C (space group #227), pair made of a substitutional N dopant and a substitutional Sn dopant, charge -1, Cs symmetry | r²SCAN | ⟨d(N–C)⟩ over 2 C neighbors of the defect N 1.344 Å | net integrated spin magnetization 0 μB